| formula | symmetry | case | method | result |
|---|---|---|---|---|
| CdHg5S2Se4 | P1 | +1% biaxial strain in the (001) plane | Stillinger-Weber (force field) | E_strained − E_unstrained 1.572 meV atom⁻¹; average in-plane stress (σxx + σyy)/2 (tensile > 0) 0.920 GPa |
| TiMo₇ | P4/mmm, no. 123 | (001) plane strained biaxially by -3% | PET-OMat-S (machine-learned potential) | E_strained − E_unstrained 40.76 meV atom⁻¹; average in-plane stress (σxx + σyy)/2 (tensile > 0) -14.33 GPa |
| SiGe₉ | I-4m2, no. 119 | -0.8% [110] uniaxial strain | PET-OMAD-S (machine-learned potential) | E_strained − E_unstrained 0.333 meV atom⁻¹; uniaxial stress σ (positive in tension) -0.605 GPa |
| CsAuSe₃ | C2/c, no. 15 | shear strain of +3.6% between the [001] and [010] directions | r2SCAN | E_strained − E_unstrained 0.498 meV atom⁻¹; shearing stress 0.136 GPa |
| YSc₅AlN₇ | R3m, no. 160 | -3% [1-100] uniaxial strain | PBEsol | E_strained − E_unstrained 11.74 meV atom⁻¹; uniaxial stress σ (positive in tension) -11.31 GPa |
| HfThCl8 | I-4m2 | +1.5% biaxial strain in the (110) plane | r2SCAN+D3(BJ)-ATM | E_strained − E_unstrained 1.983 meV atom⁻¹; average in-plane stress (σxx + σyy)/2 (tensile > 0) 0.831 GPa |
| Tl₂BaSn₂Te₄ | C2/m, no. 12 | +3% [010] uniaxial strain, lateral dimensions fixed | r2SCAN | E_strained − E_unstrained 4.738 meV atom⁻¹; uniaxial stress σ (positive in tension) 1.316 GPa |
| Cu₂HgPbS₄ | I-42m, no. 121 | (001) plane strained biaxially by +2% | HSE06 | E_strained − E_unstrained 3.478 meV atom⁻¹; average in-plane stress (σxx + σyy)/2 (tensile > 0) 1.271 GPa |
| palladium tetrafluoride | Fdd2, no. 43 | (001) plane strained biaxially by +2.4%, remaining dimensions unchanged | PBEsol | E_strained − E_unstrained 5.925 meV atom⁻¹; average in-plane stress (σxx + σyy)/2 (tensile > 0) 2.992 GPa |
| TaNbSi2C4 | P3m1 | -3% biaxial strain in the (10-10) plane | HSE06 | E_strained − E_unstrained 32.32 meV atom⁻¹; average in-plane stress (σxx + σyy)/2 (tensile > 0) -14.81 GPa |
| scheelite-type SrMoO4 | I41/a | +1.5% biaxial strain in the (001) plane | PBEsol | E_strained − E_unstrained 2.688 meV atom⁻¹; average in-plane stress (σxx + σyy)/2 (tensile > 0) 1.939 GPa |
| As2SSe2 | R-3m | -3% biaxial strain in the (0001) plane | vdW-DF-cx | E_strained − E_unstrained 16.39 meV atom⁻¹; average in-plane stress (σxx + σyy)/2 (tensile > 0) -4.225 GPa |
| SrRu₂O₆ | P-31m, no. 162 | (10-10) plane strained biaxially by +0.8% | r2SCAN | E_strained − E_unstrained 0.590 meV atom⁻¹; average in-plane stress (σxx + σyy)/2 (tensile > 0) 0.937 GPa |
| 2H-WS2 | P63/mmc | +6.75% shear strain between [0001] and [1-100] | rev-vdW-DF2 | E_strained − E_unstrained 3.633 meV atom⁻¹; shearing stress 0.607 GPa |
| Cd5S3Se2 | I-4m2 | +2% uniaxial strain along [001], other dimensions held | SevenNet-l3i5 (machine-learned potential) | E_strained − E_unstrained 2.071 meV atom⁻¹; uniaxial stress σ (positive in tension) 1.196 GPa |
| LiTlS | P3m1, no. 156 | shear strain of +2.25% between the [0001] and [1-100] directions | r2SCAN+D4 | E_strained − E_unstrained 0.151 meV atom⁻¹; shearing stress 0.095 GPa |